hydroxylated α-cristobalite SiO$_2$(101) (single silanols, 4.9 OH/nm²), C atom (in C7H19HfN2O; bonded to 3 H and N; 3.9 Å above the adsorbate-free surface's top heavy atom) of the adsorbed product of the step O-Hf(NEtMe)3* + MeOH → O-Hf(NEtMe)2(OMe)* + HNEtMe (earlier: Hf(NEtMe)4 binds at O-H and loses NEtMe as HNEtMe), coverage 0.61 per nm²
functional: PBEsol ΔSCF on r²SCAN+rVV10 geometries
remark: not checked against measurements; the product may have lower forms
carbon 1s core-electron binding-energy shift relative to C bonded to 3 H and N in gaseous Hf(NEtMe)4, averaged over 4 such atoms: -0.21 eV

bare (0001) surface of α-Al$_2$O$_3$, C atom (bonded to 3 H and N; one of 8 alike) of intact adsorbed Zr(NMe2)4, coverage 0.73 per nm²
functional: HSE06 ΔSCF on r²SCAN+rVV10 geometries
remark: not checked against measurements
shift in C 1s binding energy from C bonded to 3 H and N in gas-phase Zr(NMe2)4 (mean over 8 atoms): -0.28 eV

bare β-Si3N4(10-10), C atom (in C2H3O2; bonded to 3 H and C) of reacted acetic acid (split into C2H3O2 (on Si) and H (on N)), coverage 0.76 per nm²
functional: PBEsol ΔSCF on r²SCAN+rVV10 geometries
remark: not checked against measurements; other products may be lower; less sure, as electrons probably drifted into a level that the hole pulls down
C 1s binding energy shift relative to C bonded to 3 H and C in gas-phase AcOH: 0.91 eV